compound & case & method & remark & energy of removal at the most favourable site found, using surface ligands where any are needed [eV] \\
\hline
hexagonal 4H-SiC(11-20), initially bare, with S adsorbed at 3.7 per nm² & removal of one surface atom as Si(g), 1.07 nm^2 surface supercell & HSE06//r²SCAN+rVV10 & not checked against measurements; an upper bound & 8.16 \\
initially bare monoclinic WO3(001), after adsorbing 1.8 HF per nm² & removal of one surface atom as WO2F2(g), 1.08 nm² cell & HSE06//r²SCAN+rVV10 & not checked against measurements; an upper bound & 3.31 \\
diamond(111), with one H on each top C atom, after adsorbing 1.1 HCl per nm² & removal of one surface atom as CCl(g), 0.88 nm² cell & rev-vdW-DF2//r²SCAN+rVV10 & not checked against measurements; a rebuilt layer, which a real surface needn't reach; an upper bound & 10.01 \\
Br adsorbed on clean GaAs(110), coverage 1.5 nm⁻² & removal of one surface atom as GaBr(g), 1.35 nm^2 surface supercell & r²SCAN+rVV10 & not checked against measurements; an upper bound & 2.72 \\
mixed H/Br-terminated Ge(100)-(2×1), made from the one-H-per-dimer-atom surface by replacing 6.3 H per nm² with Br & removal of one surface atom as GeBr2(g), 1.28 nm^2 surface supercell & rev-vdW-DF2//r²SCAN+rVV10 & not checked against measurements; an upper bound & 2.72 \\
ZrN(100), initially unterminated, after 9.5 N/nm² were exchanged for 2 O each & removal of one surface atom as Zr(g), 0.84 nm^2 surface supercell & r²SCAN+rVV10 & not checked against measurements; a rebuilt layer, which a real surface needn't reach; an upper bound; the slab may be too thin & 8.07 \\
initially clean hexagonal La2O3(0001) slab in which 5.8 O nm⁻² have each been replaced by 2 F & removal of one surface atom as LaF3(g), 1.20 nm^2 surface supercell & rev-vdW-DF2//r²SCAN+rVV10 & not checked against measurements; a rebuilt layer, which a real surface needn't reach; an upper bound; the slab may be too thin & 6.81 \\
AlN(10-10) with OH singly capping each uppermost Al and H singly capping each uppermost N, 6.5 OH per nm² of which are substituted by Br & removal of one surface atom as AlBr3(g), 0.93 nm^2 surface supercell & r²SCAN+rVV10 & not checked against measurements; an upper bound; the starting surface has a lower form & 4.63 \\
initially bare rutile GeO2(110), after adsorbing 5.6 HF per nm² & removal of one surface atom as GeF4(g), 1.07 nm² cell & rev-vdW-DF2//r²SCAN+rVV10 & not checked against measurements; an upper bound; sensitive to the slab's thickness & 4.32 \\
initially bare GaN(10-10), after adsorbing 9.1 HBr per nm² & removal of one surface atom as GaBr3(g), 0.99 nm² cell & HSE06//r²SCAN+rVV10 & not checked against measurements; a rebuilt layer, which a real surface needn't reach; an upper bound & 0.11 \\
initially unpassivated silicon (111), 2×2 adatom model with rest atoms, after adsorbing 7.8 iodine atoms per nm² & removal of one surface atom as SiI2(g), 1.53 nm^2 surface supercell & rev-vdW-DF2//r²SCAN+rVV10 & not checked against measurements; a rebuilt layer, which a real surface needn't reach; an upper bound & 1.95 \\
TiSi2(C54)(001), rearranged from the bare surface, at 0.6 adsorbed Br per nm² & removal of one surface atom as Ti(g), 1.57 nm^2 surface supercell & rev-vdW-DF2//r²SCAN+rVV10 & not checked against measurements; a rebuilt layer, which a real surface needn't reach; an upper bound & 7.16 \\
hydroxylated β-Ga2O3(010), with 5.8 terminal OH and 5.8 bridging OH per nm², after adsorbing 5.8 HF per nm² & removal of one surface atom as H2O(g), 1.37 nm² cell & r²SCAN+rVV10 & not checked against measurements; an upper bound; the starting surface has a lower form & 0.98 \\
initially bare Mo(211), after adsorbing 8.3 Br per nm² & removal of one surface atom as MoBr4(g), 0.97 nm² cell & rev-vdW-DF2//r²SCAN+rVV10 & not checked against measurements; an upper bound; r2SCAN+rVV10's magnetism here may be an artefact & 8.14 \\
O adsorbed on clean InP(110), coverage 12.2 nm⁻² & removal of one surface atom as PO(g), 1.47 nm^2 surface supercell & HSE06//r²SCAN+rVV10 & not checked against measurements; a rebuilt layer, which a real surface needn't reach; an upper bound & 6.17 \\
hydroxylated monoclinic ZrO2(001), with 7.5 bridging OH per nm², after replacing 7.5 OH per nm² by Br & removal of one surface atom as ZrBr4(g), 1.07 nm² cell & HSE06//r²SCAN+rVV10 & not checked against measurements; an upper bound & 1.97 \\
β-Si3N4(0001) with 6.0 OH and 6.0 NH per nm², after adsorbing 2.7 HCl per nm² & removal of one surface atom as NH3(g), 1.50 nm² cell & RPBE//r²SCAN+rVV10 & not checked against measurements; a rebuilt layer, which a real surface needn't reach; an upper bound; the starting surface has a lower form & 0.88 \\
initially bare Cu2O(111), after adsorbing 7.3 HBr per nm² & removal of one surface atom as H2O(g), 1.24 nm² cell & rev-vdW-DF2//r²SCAN+rVV10 & not checked against measurements; a rebuilt layer, which a real surface needn't reach; an upper bound & 0.39 \\
α-quartz SiO2(0001) with 9.7 F per nm², after adsorbing 2.8 HF per nm² & removal of one surface atom as H2O(g), 1.44 nm² cell & RPBE//r²SCAN+rVV10 & not checked against measurements; a rebuilt layer, which a real surface needn't reach; an upper bound & 0.35 \\
Cl adsorbed on clean In0.5Ga0.5As(110), coverage 4.1 nm⁻² & removal of one surface atom as InCl3(g), 1.46 nm^2 surface supercell & RPBE//r²SCAN+rVV10 & not checked against measurements; a rebuilt layer, which a real surface needn't reach; an upper bound; the alloy is an ordered stand-in & 1.49 \\
Co(0001) + 6.3 Cl/nm² (adsorbed on the bare surface) & removal of one surface atom as Co(g), 0.63 nm^2 surface supercell & RPBE//r²SCAN+rVV10 & not checked against measurements; an upper bound & 5.14 \\
initially bare anatase TiO2(001), after replacing 5.5 O per nm² by 2 F each & removal of one surface atom as TiF4(g), 1.28 nm² cell & rev-vdW-DF2//r²SCAN+rVV10 & not checked against measurements; an upper bound; the starting surface has a lower form & 2.99 \\
Nb(110) + 9.8 I/nm² (adsorbed on the bare surface) & removal of one surface atom as NbI5(g), 0.92 nm^2 surface supercell & RPBE//r²SCAN+rVV10 & not checked against measurements; a rebuilt layer, which a real surface needn't reach; an upper bound & 0.92 \\
pristine p(2×2)-reconstructed Si0.5Ge0.5(100) slab with tilted dimers after H adsorption at 9.8 per nm² & removal of one surface atom as SiH4(g), 1.23 nm^2 surface supercell & rev-vdW-DF2//r²SCAN+rVV10 & not checked against measurements; a rebuilt layer, which a real surface needn't reach; an upper bound; one random arrangement of the alloy & 2.65 \\
VN(100), initially unterminated, after 3.0 N/nm² were exchanged for 3 Cl each & removal of one surface atom as V(g), 0.67 nm^2 surface supercell & rev-vdW-DF2//r²SCAN+rVV10 & not checked against measurements; a rebuilt layer, which a real surface needn't reach; an upper bound; its electronic state is in doubt & 6.44 \\
initially bare bixbyite In2O3(111), after adsorbing 6.8 HCl per nm² & removal of one surface atom as InCl3(g), 1.78 nm² cell & r²SCAN+rVV10 & not checked against measurements; a rebuilt layer, which a real surface needn't reach; an upper bound & 2.17 \\
Au(111) + 20.6 O/nm² (adsorbed on the bare surface) & removal of one surface atom as AuO(g), 0.87 nm^2 surface supercell & r²SCAN+rVV10 & not checked against measurements; a rebuilt layer, which a real surface needn't reach; an upper bound & 5.33 \\
Ta(110) + 13.0 Cl/nm² (adsorbed on the bare surface) & removal of one surface atom as TaCl5(g), 0.92 nm^2 surface supercell & RPBE//r²SCAN+rVV10 & not checked against measurements; an upper bound & -2.20 \\
CoSi2(111) with Si–Co–Si trilayer termination and 16.4 S atoms nm⁻² adsorbed on the initially clean surface & removal of one surface atom as Co(g), 1.10 nm^2 surface supercell & rev-vdW-DF2//r²SCAN+rVV10 & not checked against measurements; a rebuilt layer, which a real surface needn't reach; an upper bound & 5.73 \\
initially clean (1-102) facet of α-phase Al2O3 with HF adsorbed to a surface density of 8.2 × 10¹⁴ molecules/cm² & removal of one surface atom as H2O(g), 1.22 nm^2 surface supercell & r²SCAN+rVV10 & not checked against measurements; an upper bound & 2.92 \\
Pd(111) + 11.4 Br/nm² (adsorbed on the bare surface) & removal of one surface atom as PdBr2(g), 0.79 nm^2 surface supercell & RPBE//r²SCAN+rVV10 & not checked against measurements; a rebuilt layer, which a real surface needn't reach; an upper bound; its electronic state is in doubt; r2SCAN+rVV10's magnetism here may be an artefact & 1.34 \\
W(110) + 10.6 S/nm² (adsorbed on the bare surface) & removal of one surface atom as W(g), 0.85 nm^2 surface supercell & rev-vdW-DF2//r²SCAN+rVV10 & not checked against measurements; an upper bound & 9.34 \\